When Ag5AuIn2 in C222 (+0.8% uniaxial strain along [010]) is calculated with GGA-PBEsol (remark: doubtful), the elastic strain energy is 0.144 meV atom⁻¹.

When orthorhombic ordered W0.5Mo0.5O3 in Cmm2 (uniaxial strain ∥ [001]: +3%, transverse dimensions constant) is calculated with GGA-PBE, the elastic strain energy is 3.899 meV atom⁻¹ and the uniaxial stress σ (positive in tension) is 2.930 GPa.

We ran PET-OMat-S (machine-learned potential) on hexagonal Mg2Ni in P6222 ((11-20) plane strained biaxially by +2.4%) and found that its elastic strain energy is 7.287 meV atom⁻¹ and its average of the two in-plane principal stresses (tension taken as positive) is 2.778 GPa.

When rhombohedral ordered Cs0.5K0.5Cl in R-3m ((0001) plane strained biaxially by +0.5%) is calculated with SevenNet-0+D3(BJ) (machine-learned potential), the elastic strain energy is 0.125 meV atom⁻¹ and the average of the two in-plane principal stresses (tension taken as positive) is 0.109 GPa.

When Co3NiSi8 in R-3m (+1% uniaxial strain along [11-20], other dimensions held) is calculated with PET-OMAD-S (machine-learned potential), the elastic strain energy is 1.180 meV atom⁻¹ and the uniaxial stress σ (positive in tension) is 3.006 GPa.

When cubic CsCdCl3 in Pm-3m (+3% biaxial strain in the (001) plane) is calculated with GGA-PBEsol, the elastic strain energy is 9.926 meV atom⁻¹ and the average of the two in-plane principal stresses (tension taken as positive) is 1.797 GPa.

We ran PET-OMat-S (machine-learned potential) on tetragonal InNaO in P4/mmm ((001) plane strained biaxially by +1%) and found that its elastic strain energy is 0.942 meV atom⁻¹ and its average of the two in-plane principal stresses (tension taken as positive) is 0.825 GPa.

We ran GFN1-xTB (tight binding) on trigonal GaAl2As3 in P3m1 ((11-20)-plane biaxial strain: +2%, cell clamped out of plane) and found that its elastic strain energy is 7.852 meV atom⁻¹ and its average of the two in-plane principal stresses (tension taken as positive) is 2.651 GPa.

We ran SevenNet-0 (machine-learned potential) on rhombohedral ordered CoGe0.625Si0.375 in R3 ([0001]–[1-100] shear strain: +4.5%) and found that its elastic strain energy is 4.117 meV atom⁻¹ and its stress in shear is 2.464 GPa.

When 6H-cadmium diiodide in P-3m1 ((0001) plane strained biaxially by +3%) is calculated with PET-OMAD-S+D3(BJ) (machine-learned potential), the elastic strain energy is 8.572 meV atom⁻¹ and the average of the two in-plane principal stresses (tension taken as positive) is 1.395 GPa.

We ran GGA-PBE on ceria (ceric oxide) (-2% strain applied along the [110] axis) and found that its elastic strain energy is 2.898 meV atom⁻¹ and its uniaxial stress σ (positive in tension) is -3.369 GPa.

When orthorhombic ordered W0.25Mo0.75S1.5Se0.5 in Pmm2 ([100]–[001] shear strain: +2.4%) is calculated with r2SCAN+D3(BJ), the elastic strain energy is 2.823 meV atom⁻¹ and the stress in shear is 2.036 GPa.

We ran SevenNet-l3i5 (machine-learned potential) on orthorhombic ordered GaP0.25As0.75 in Amm2 (uniaxial strain ∥ [100]: +3.6%, transverse dimensions constant) and found that its elastic strain energy is 10.08 meV atom⁻¹ and its uniaxial stress σ (positive in tension) is 3.833 GPa.

When trigonal CV2 in P-3m1 ((0001)-plane biaxial strain: +2.25%, cell clamped out of plane) is calculated with GFN1-xTB (tight binding), the elastic strain energy is 12.74 meV atom⁻¹ and the average of the two in-plane principal stresses (tension taken as positive) is 6.731 GPa.

We ran GGA-PBE on Be4CuAl in F-43m (-4.5% biaxial strain in the (110) plane) (remark: doubtful) and found that its elastic strain energy is 41.82 meV atom⁻¹.

When rhombohedral In5AlN6 in R3 ((0001) plane strained biaxially by -1.2%) is calculated with PET-OMAD-S (machine-learned potential), the elastic strain energy is 3.667 meV atom⁻¹ and the average of the two in-plane principal stresses (tension taken as positive) is -3.385 GPa.

When BiSb3Se6 in R3m (-4.5% biaxial strain in the (0001) plane, other dimensions held) is calculated with PBE+D3(BJ), the elastic strain energy is 44.24 meV atom⁻¹ and the average of the two in-plane principal stresses (tension taken as positive) is -6.412 GPa.

When vacancy-ordered double perovskite Cs2TeCl6 in Fm-3m (+2% biaxial strain in the (001) plane) is calculated with CHGNet 0.3.0 (machine-learned potential), the elastic strain energy is 0.699 meV atom⁻¹ and the average of the two in-plane principal stresses (tension taken as positive) is 0.164 GPa.

We ran GGA-PBEsol on rhombohedral YAl3O6 in R3 (uniaxial strain ∥ [0001]: +2.4%, transverse dimensions constant) and found that its elastic strain energy is 4.870 meV atom⁻¹ and its uniaxial stress σ (positive in tension) is 7.132 GPa.

When Mg2GeSiO6 in Cc (+4.5% shear strain between [100] and [010]) is calculated with GGA-PBEsol, the elastic strain energy is 4.005 meV atom⁻¹ and the stress in shear is 2.454 GPa.

When orthorhombic PtPdSi2 in Pmn21 ((001)-plane biaxial strain: -3%, cell clamped out of plane) is calculated with PET-OMat-S (machine-learned potential), the elastic strain energy is 32.91 meV atom⁻¹ and the average of the two in-plane principal stresses (tension taken as positive) is -12.43 GPa.

When trigonal InGaAl4N6 in P3m1 ((11-20) plane strained biaxially by +2.4%) is calculated with MACE-MPA-0+D3(BJ) (machine-learned potential), the elastic strain energy is 13.99 meV atom⁻¹ and the average of the two in-plane principal stresses (tension taken as positive) is 8.248 GPa.

When cubic boron nitride (+1.2% strain applied along the [110] axis) is calculated with r²SCAN, the elastic strain energy is 2.389 meV atom⁻¹ and the uniaxial stress σ (positive in tension) is 10.72 GPa.

We ran r2SCAN+D3(BJ) on monoclinic Zr2As3PS12 in Pm ([001]–[010] shear strain: +1.5%) and found that its elastic strain energy is 0.173 meV atom⁻¹ and its stress in shear is 0.144 GPa.

When rock-salt YN in Fm-3m (-1.5% uniaxial strain along [110]) is calculated with GGA-PBEsol, the elastic strain energy is 3.183 meV atom⁻¹ and the uniaxial stress σ (positive in tension) is -4.766 GPa.

When rock-salt SnAs in Fm-3m (+2.4% shear strain between [110] and [001]) is calculated with CHGNet 0.3.0 (machine-learned potential), the elastic strain energy is 0.050 meV atom⁻¹ and the stress in shear is 0.028 GPa.

We ran GGA-PBEsol on CuAu-ordered GaP0.5As0.5 ((100) plane strained biaxially by +2%) and found that its elastic strain energy is 7.973 meV atom⁻¹ and its average of the two in-plane principal stresses (tension taken as positive) is 3.164 GPa.

When monoclinic ordered Mg0.5Zn0.5Cl2 in C2/m ((100) plane strained biaxially by +1.2%) is calculated with PBE+D3(BJ), the elastic strain energy is 1.476 meV atom⁻¹ and the average of the two in-plane principal stresses (tension taken as positive) is 1.058 GPa.

When Fe6PtPd in P4/mmm (+1.2% shear strain between [100] and [001]) is calculated with PET-OMat-S (machine-learned potential), the elastic strain energy is 0.402 meV atom⁻¹ and the stress in shear is 0.825 GPa.

When tetragonal barium triselenide in P-421m ((001) plane strained biaxially by +0.75%) is calculated with r²SCAN, the elastic strain energy is 0.698 meV atom⁻¹ and the average of the two in-plane principal stresses (tension taken as positive) is 0.557 GPa.

We ran LDA on GeBr4 in P21/c (+4.5% biaxial strain in the (001) plane, other dimensions held) and found that its elastic strain energy is 7.738 meV atom⁻¹ and its average of the two in-plane principal stresses (tension taken as positive) is 0.734 GPa.

When trigonal ordered Mg0.5Cd0.25Zn0.25O in P3m1 ((11-20)-plane biaxial strain: +3.6%, cell clamped out of plane) is calculated with PET-OMat-S (machine-learned potential), the elastic strain energy is 24.82 meV atom⁻¹ and the average of the two in-plane principal stresses (tension taken as positive) is 7.725 GPa.